Computed values

When Ir_Ga in monoclinic Ga2O3 (charge +2, spin 1, on the Ga site with 6 O at a mean 2.00 Å, about Cs symmetry, nucleus: Ir with 6 O at 1.91 to 2.01 Å, part of the defect and with the most spin) is calculated with PBEsol on HSE06 geometries (remark: transition-metal guests' couplings missed their lab check; the orbital term is left out, and may be large; the isotropic part lacks core polarization), the anisotropic ¹⁹³Ir hyperfine constant b (A∥ = a + 2b) is 9.47 MHz. When Ir_Ti in rutile TiO2 (P4_2/mnm) (charge +3, spin 1, about D2h symmetry, nucleus: Ir with 6 O at 1.88 to 1.89 Å, part of the defect and with the most spin) is calculated with PBEsol on HSE06 geometries (remark: transition-metal guests' couplings missed their lab check; the ground state is unsure; the orbital term is left out, and may be large; the isotropic part lacks core polarization), the anisotropic ¹⁹³Ir hyperfine constant b (A∥ = a + 2b) is 8.11 MHz. We ran PBEsol on HSE06 geometries on Ir_i in β-Si3N4 (charge 0, spin 1/2, about C1 symmetry, nucleus: Ir with 3 N at 2.23 to 2.43 Å and 1 Si at 2.34 Å, part of the defect and with the most spin) (remark: transition-metal guests' couplings missed their lab check; the orbital term is left out, and may be large; the isotropic part lacks core polarization) and found that its anisotropic ¹⁹³Ir hyperfine constant b (A∥ = a + 2b) is -15.2 MHz.